Q: What does r2SCANh give for NaAgMnTe<sub>2</sub> (space group No. 43)?
A: The computed band gap is 2.45 eV.

Task: estimate the r²SCAN result for AgInF<sub>4</sub> (space group No. 141).
Answer: magnetic moment 0.00 μB per atom